Simulation summary

HSE gives titanium indium nitride (Ti₂In₂N) (R-3m) an atomic volume of 16 Å3/atom.

HSE06+D3(BJ) predicts that Ta₃ZrSi₄Te₄ (I4mm) (+2.4% (001) biaxial strain) has an atomic volume of 20 Å3/atom.